DFT results

mercury cadmium sulfide HgCd3S4 (space group P-43m, no. 215), arsenic on the sulfur site by the study of a defect (r2SCAN+rVV10, against HSE06's band edges, with one trapped carrier's self-interaction removed) => E_f(defect) at E_F = (E_V + E_C)/2 for the most favorable chemical potentials 1.75 eV
sodium gallium oxide NaGaO2 (space group R-3m, no. 166) by RPA on RPBE's orbitals, for r2SCAN+rVV10's lowest face => E_surf (RPA) 0.72 J m-2